1. amorphous SiO₂ with a methylated surface, used as a model of SiOCH, having 2.8 Si-CH₃ and 1.4 OH per square nanometer, reaction [C2H3O2]* + Hf(NMe2)4 → NMe2* + [C2H3O2]Hf(NMe2)3 (Hf(NMe2)4 = tetrakis(dimethylamido)hafnium) at a full inhibitor layer of acetic acid (bound by AcOH + OH* → C2H3O2* + H2O; 0.7 per nm²), 1.45 nm² supercell: ωB97M-V//r2SCAN+rVV10 (remark: not checked against measurements; one patch of a glass that a learned potential made; the slab may have a lower form) ΔE, separated reactants → separated products -0.89 eV